{"compound": "CH3CH2CHC* → CH2CH2CHC* + H* on Ir(211)", "method": "harmonic transition-state theory on rev-vdW-DF2", "remark": "this method missed its lab check on barriers", "log10 of the forward rate constant in s⁻¹ at 200 °C": 9.2, "log10 of the forward rate constant in s⁻¹ at 300 °C": 9.7, "log10 of the forward rate constant in s⁻¹ at 400 °C": 10.1, "log10 of the reverse reaction rate per site in s⁻¹ at unit coverages and 300 °C": 6.1}
{"compound": "the reaction NH3* → NH2* + H* on Mo(110) precovered with 10.7 O per nm²", "system": "1.12 nm² cell", "method": "harmonic transition-state theory on r²SCAN+rVV10//rev-vdW-DF2", "remark": "the same calculation in rev-vdW-DF2 missed its lab check on clean surfaces' barriers; the layer has a lower arrangement that the search missed; the barrier may be too high, as the path starts above the reactants' lowest state", "log10 of the forward rate constant in s⁻¹ at 200 °C": 1.2, "log10 of the forward rate constant in s⁻¹ at 300 °C": 3.2, "log10 of the forward rate constant in s⁻¹ at 400 °C": 4.5}
{"compound": "reaction Rh(MeCp)(chd)* + O* → Rh(cyclo[CH2CHCHCHCHCH])(MeCp)* + OH* on Rh(211)", "system": "chd: 1,3-cyclohexadiene", "method": "harmonic transition-state theory on optB88-vdW//rev-vdW-DF2", "remark": "the same calculation in rev-vdW-DF2 missed its lab check on barriers", "log10(kf/s⁻¹) at 200 °C, per site at unit coverages": 2.4, "log10(kf/s⁻¹) at 300 °C, per site at unit coverages": 4.3, "log10(kf/s⁻¹) at 400 °C, per site at unit coverages": 5.7}
{"compound": "splitting of surface-bound Mo(NH3)F6 into surface-bound Mo(NH2)F6 and one hydrogen adatom on the (001) face of beta-Mo2N terminated by molybdenum and nitrogen", "method": "harmonic transition-state theory on r²SCAN+rVV10//rev-vdW-DF2", "remark": "the same calculation in rev-vdW-DF2 missed its lab check on barriers; may include the slab's own magnetism; the barrier may be too low, as DFT didn't follow the whole path", "log10 of the forward rate constant in s⁻¹ at 200 °C": -9.2, "log10 of the forward rate constant in s⁻¹ at 300 °C": -5.7, "log10 of the forward rate constant in s⁻¹ at 400 °C": -3.2, "log10 of the reverse reaction rate per site in s⁻¹ at unit coverages and 300 °C": -2.3}
{"compound": "reaction NH3* → NH2* + H* on Ru(0001) precovered with 2.9 tmm per nm²", "system": "1.02 nm² cell, tmm: trimethylenemethane", "method": "harmonic transition-state theory on rev-vdW-DF2", "remark": "this method missed its lab check on clean surfaces' barriers", "log10 of the forward rate constant in s⁻¹ at 200 °C": 4.7, "log10 of the forward rate constant in s⁻¹ at 300 °C": 6.2, "log10 of the forward rate constant in s⁻¹ at 400 °C": 7.3, "log10 of the reverse reaction rate per site in s⁻¹ at unit coverages and 300 °C": 1.2, "log₁₀ of the reaction probability per gas-surface collision at 300 °C, without blocking by the layer": -8.7}
{"compound": "breakdown of Al(C2H5)2 already adsorbed on Al/Rh-terminated RhAl(110) into Al(C2H5)* and C2H5*", "method": "harmonic transition-state theory on RPBE//rev-vdW-DF2", "log10 of the forward rate constant in s⁻¹ at 200 °C": 10.9, "log10 of the forward rate constant in s⁻¹ at 300 °C": 11.2, "log10 of the forward rate constant in s⁻¹ at 400 °C": 11.5, "log10 of the reverse reaction rate per site in s⁻¹ at unit coverages and 300 °C": 7.4}
{"compound": "elementary step N2* → 2 N* on CoSi2(110) with mixed Co/Si termination", "method": "harmonic transition-state theory on optB88-vdW//rev-vdW-DF2", "remark": "the same calculation in rev-vdW-DF2 missed its lab check on barriers; a much lower path may exist", "log10 of the forward rate constant in s⁻¹ at 200 °C": -7.1, "log10 of the forward rate constant in s⁻¹ at 300 °C": -3.8, "log10 of the forward rate constant in s⁻¹ at 400 °C": -1.5, "log10 of the reverse reaction rate per site in s⁻¹ at unit coverages and 300 °C": -4.4, "log10 of the probability of reaction per surface impingement from the gas at 300 °C": -13.7}
{"compound": "reaction Ti(N(CH3)2)Cl2* → Ti(N(CH3)2)Cl* + Cl* on Al-terminated Al3Ti(110)", "method": "harmonic transition-state theory on r²SCAN+rVV10//rev-vdW-DF2", "remark": "the same calculation in rev-vdW-DF2 missed its lab check on barriers; may include the slab's own magnetism", "log10 of the forward rate constant in s⁻¹ at 200 °C": 9.4, "log10 of the forward rate constant in s⁻¹ at 300 °C": 9.9, "log10 of the forward rate constant in s⁻¹ at 400 °C": 10.3}
{"compound": "the reaction CH3I* → CH3* + I* on Si-terminated Mo3Si(110)", "method": "harmonic transition-state theory on optB88-vdW//rev-vdW-DF2", "remark": "the same calculation in rev-vdW-DF2 missed its lab check on barriers", "log10 of the forward rate constant in s⁻¹ at 200 °C": 5.3, "log10 of the forward rate constant in s⁻¹ at 300 °C": 6.6, "log10 of the forward rate constant in s⁻¹ at 400 °C": 7.5, "log10 of the reverse reaction rate per site in s⁻¹ at unit coverages and 300 °C": -4.2, "log10 of the probability of reaction per surface impingement from the gas at 300 °C": -2.3}
{"compound": "surface decomposition of CH2CHCH* to CHCHCH* + H* on the Al termination of RuAl(100)", "method": "harmonic transition-state theory on r²SCAN+rVV10//rev-vdW-DF2", "remark": "the same calculation in rev-vdW-DF2 missed its lab check on barriers", "log10 of the forward rate constant in s⁻¹ at 200 °C": -1.4, "log10 of the forward rate constant in s⁻¹ at 300 °C": 1.1, "log10 of the forward rate constant in s⁻¹ at 400 °C": 2.9, "log10 of the reverse reaction rate per site in s⁻¹ at unit coverages and 300 °C": 2.1}